DFT results

ZnFe7N2 (I4/mmm) by DFT (PBEsol) (remark: without LO-TO splitting) → ω_max(Γ) 731 cm-1
SbSeBr (P2_1/m) by DFT (LDA) (remark: without LO-TO splitting) → ω_max(Γ) 212 cm-1